WSe2 grown at 950 °C with anion share 0.7, incorporating 30% WS2 and 10^20.68 niobium atoms per cm³
functional: VASP (PBEsol)
log10 of the free hole concentration p in cm⁻³: 20.68
acceptor level above the valence band maximum: 0.0881 eV
base-10 logarithm of the equilibrium solubility in cm⁻³: 21.05
supersaturation in energy terms: -0.252 eV

FeAsP3 (C2/c, No. 15)
functional: HSE06 hybrid DFT
calculated minimum direct band gap: 1.81 eV